First-principles data

Ru(CH₃C(CH₂)CHC(CH₂)CH₂) fragment adsorbed on the (101̄5) surface of ruthenium
functional: optB88-vdW//rev-vdW-DF2
remark: the same calculation in rev-vdW-DF2 missed its lab check
formation energy (against Ru(s), CH4(g) and H2(g)): 4.31 eV

Rh(CO)₄ on CO-precovered Rh(111) (4.0 CO/nm²), lateral cell area: 1.01 nm²
functional: r²SCAN+rVV10//rev-vdW-DF2
remark: the same calculation in rev-vdW-DF2 missed its lab check on clean surfaces; a ligand is bound by another atom than usual; the slab's lower magnetic state isn't used
formation energy (against Rh(s), CH4(g), H2O(g) and H2(g)): 5.31 eV
change in adsorption energy from the clean surface (positive if weaker): 0.17 eV

cyclic adsorbate cyclo[CH(O)CHCH₂CH₂CHCH] on an Ir(111) slab
functional: r²SCAN+rVV10//rev-vdW-DF2
remark: the same calculation in rev-vdW-DF2 missed its lab check
formation energy (against H2O(g), CH4(g) and H2(g)): 5.42 eV

interstitially incorporated O₂ molecule in amorphous-phase InGaZnO₄, void-adjacent site where it sits as triplet O₂ in charge state 0, neither O bonded to a metal, EF at the CBM, relative to O₂ gas
functional: DD-PBE0
remark: a learned potential made the glass; not checked against measurements, and a related check on crystals missed; without dispersion; one site in one model
formation energy (charge 0): 1.13 eV
formation energy (charge -1): -0.37 eV
formation energy (charge -2): -0.91 eV

cyclo[CCHCHCHCH] adsorbed on Si-terminated CoSi2(111) precovered with 16.1 Si per nm², lateral cell area: 1.12 nm²
functional: RPBE//rev-vdW-DF2
remark: the same calculation in rev-vdW-DF2 missed its lab check on clean surfaces
formation energy (against CH4(g) and H2(g)): 7.13 eV
change in adsorption energy from the clean surface (positive if weaker): 0.06 eV

MoH adsorbed on the Mo(110) surface
functional: rev-vdW-DF2
remark: this method missed its lab check
formation energy (against Mo(s) and H2(g)): 0.58 eV

one added water molecule (whole or as two hydroxyls) in amorphous In-Zn oxide (In:Zn = 5:1), at a site beside a void where it rests at charge 0 as two hydroxyls, with O bonded to In at 2.23 Å, In at 2.32 Å, In at 2.50 Å, and O bonded to In at 2.14 Å, In at 2.31 Å, In at 2.41 Å, Fermi level at the conduction band minimum, against water vapour
functional: DD-PBE0
remark: a learned potential made the glass; not checked against measurements, and a related check on crystals missed; without dispersion; one site in one model
formation energy (charge 0): -0.78 eV

Ti(CH3)CpCl2 adsorbed on Al-terminated Al3Ti(110)
functional: optB88-vdW//rev-vdW-DF2
remark: the same calculation in rev-vdW-DF2 missed its lab check
formation energy (against Ti(s), CH4(g), HCl(g) and H2(g)): 1.70 eV